When YNa2SbTe4 (#10) is calculated with PET-OMat-S (machine-learned potential), the E_f is -0.90 eV per atom.
We ran WC on K3ClBr2 (#164) and found that its E_f is -1.90 eV per atom.
When calcium tin fluoride (CaSnF6) (#225) is calculated with PET-MAD-S 1.6 (machine-learned potential), the E_f is -3.32 eV per atom.
We ran MACE-MPA-0+D3(BJ) (machine-learned potential) on Na2RbSbO4 (#121) and found that its E_f is -1.80 eV per atom.
We ran r2SCAN+D3(BJ) on cadmium zinc selenide (Cd3ZnSe4) (#8) and found that its E_f is -0.74 eV per atom.
We ran DFT (PBEsol) on the Ti-Nb-Pd compound TiNbPd2 (#123) and found that its E_f is -0.42 eV per atom.
We ran DFT-LDA on Mg2SeBr2 (#164) and found that its E_f is -1.69 eV per atom.
When Ra2SrCaBr8 (C2/m) is calculated with r2SCAN meta-GGA, the E_f is -2.51 eV per atom.
We ran r2SCAN meta-GGA on the Pd-Pb compound Pd5Pb (#155) and found that its E_f is -0.20 eV per atom.
When the Ti-Au-Al compound TiAuAl (#187) is calculated with r2SCAN meta-GGA, the E_f is -0.51 eV per atom.
When the Pt-Ti-Cu-Al compound PtTiCuAl (#131) is calculated with optPBE-vdW, the E_f is -0.53 eV per atom.
We ran PET-MAD-S 1.6 (machine-learned potential) on rubidium sodium titanium telluride (Rb2Na2TiTe4) (#21) and found that its E_f is -1.12 eV per atom.